DFT results

| formula | space group | system | functional | result |
|---|---|---|---|---|
| BiI<sub>6</sub>InK<sub>2</sub> | R3, rhombohedral | - | r²SCAN | electron band mass 0.36 m0 |
| Ru<sub>2</sub>SiTi | Fm-3m, cubic | +1% strain applied along the [110] axis | optB88-vdW | DOS within ~0.2 eV of E<sub>F</sub> 0.026 states/eV per atom; E<sub>strain</sub> 1.275 meV per atom; applied uniaxial stress (σ > 0 for tension) 2.941 GPa |
| NbCo4Ti5 | P4/mmm | at 6 GPa | PBEsol | DOS within ~0.2 eV of E<sub>F</sub> 1.063 states/eV per atom; largest on-site spin moment 0.017 Bohr magnetons; degree of spin polarisation around E<sub>F</sub> 4.02 % |
| Au<sub>2</sub>BiIn | P4/mmm, tetragonal | -2.25% strain applied along the [100] axis | LAK | DOS within ~0.2 eV of E<sub>F</sub> 0.440 states/eV per atom; E<sub>strain</sub> 0.936 meV per atom; applied uniaxial stress (σ > 0 for tension) -0.305 GPa |